Computed values

DFT-PBE predicts that Al2AsP in P3m1 (+1.5% (10-10) biaxial strain) has a cell parameter along the c axis of 6.610 angstrom, a density of 2.935 g/cc, an average nearest-neighbor distance of 2.426 angstrom, a minimum first-shell distance around As of 2.457 angstrom, a maximum first-shell bond length around arsenic of 2.513 angstrom and a relative change in the (10-10) interplanar spacing of -0.907 %. DFT-PBEsol predicts that MgZn4O5 in R3m (-2% biaxial strain in the (10-10) plane) has a cell parameter along the c axis of 38.61 angstrom, a density of 5.222 g/cc, an average nearest-neighbor distance of 1.960 angstrom, a minimum first-shell distance around Zn of 1.961 angstrom, a maximum first-shell bond length around zinc of 1.971 angstrom and a relative change in the (10-10) interplanar spacing of 2.239 %. DFT-PBEsol predicts that GeSi4 in R3m (+2% (10-10) biaxial strain) has a cell parameter along the c axis of 48.35 angstrom, a density of 2.906 g/cc, an average nearest-neighbor distance of 2.377 angstrom, a minimum first-shell distance around Ge of 2.389 angstrom, a maximum first-shell bond length around germanium of 2.438 angstrom and a relative change in the (10-10) interplanar spacing of -1.003 %. DFT-PBE gives CuAg6Co5 in P3m1 (-2.4% (10-10) biaxial strain) a cell parameter along the c axis of 26.24 angstrom, a density of 9.784 g/cc, an average nearest-neighbor distance of 2.576 angstrom, a minimum first-shell distance around Cu of 2.678 angstrom, a maximum first-shell bond length around copper of 2.772 angstrom and a relative change in the (10-10) interplanar spacing of 2.138 %. rev-vdW-DF2 gives B2NAs in P-6m2 (remark: doubtful) a cell parameter along the c axis of 6.713 angstrom. DFT (LDA) predicts that SnNiSrH in P4/nmm (-2.4% (100) biaxial strain) has a cell parameter along the c axis of 7.720 angstrom, a density of 6.318 g/cc, an average nearest-neighbor distance of 2.431 angstrom, a minimum first-shell distance around Ni of 2.457 angstrom, a maximum first-shell bond length around nickel of 2.477 angstrom and a relative change in the (100) interplanar spacing of 1.436 %. DFT-PBEsol gives InBPAs in P3m1 (-1.6% (10-10) biaxial strain) a cell parameter along the c axis of 6.291 angstrom, a density of 5.144 g/cc, an average nearest-neighbor distance of 2.130 angstrom, a minimum first-shell distance around In of 2.431 angstrom, a maximum first-shell bond length around indium of 2.566 angstrom and a relative change in the (10-10) interplanar spacing of 1.188 %. When unstrained Be2KBO3F2 (R32) is measured, a = 4.427, c = 18.744 Å and the density is 2.4 g/cm³ (single crystal). DFT-PBEsol gives Be2KBO3F2 in R32 (uniaxial strain ∥ [11-20]: -0.8%) a cell parameter along the c axis of 18.87 angstrom, a density of 2.402 g/cc, an average nearest-neighbor distance of 1.596 angstrom, a minimum first-shell distance around B of 1.372 angstrom, a maximum first-shell bond length around boron of 1.373 angstrom and an average lateral strain of 0.297 %. DFT-PBE gives CdZnSeTe in R3m (-1.2% biaxial strain in the (10-10) plane) a cell parameter along the c axis of 21.10 angstrom, a density of 5.500 g/cc, an average nearest-neighbor distance of 2.565 angstrom, a minimum first-shell distance around Se of 2.465 angstrom, a maximum first-shell bond length around selenium of 2.674 angstrom and a relative change in the (10-10) interplanar spacing of 1.054 %. DFT-PBE gives NaLiTaNbO6 in R3 (+2% biaxial strain in the (10-10) plane) a cell parameter along the c axis of 14.21 angstrom, a density of 5.520 g/cc, an average nearest-neighbor distance of 1.973 angstrom, a minimum first-shell distance around Ta of 1.895 angstrom, a maximum first-shell bond length around tantalum of 2.183 angstrom and a relative change in the (10-10) interplanar spacing of -1.064 %. DFT-PBE predicts that SnHg2Se2Te in P3m1 (P = 1.5 GPa) (remark: doubtful) has a cell parameter along the c axis of 10.21 angstrom. DFT (r2SCAN) predicts that ZrTi4N5 in R-3m (remark: doubtful) has a cell parameter along the c axis of 37.37 angstrom.